First-principles data

IrPdSi in #62 by r²SCAN → optical reflectivity R at 450 nm 48 %, optical reflectivity R at 550 nm 52 %, optical reflectivity R at 633 nm 53 %, optical reflectivity R at 650 nm 53 %
AgGa6Sn in #2 by r²SCAN → optical reflectivity R at 450 nm 82 %, optical reflectivity R at 550 nm 81 %, optical reflectivity R at 633 nm 79 %, optical reflectivity R at 650 nm 79 %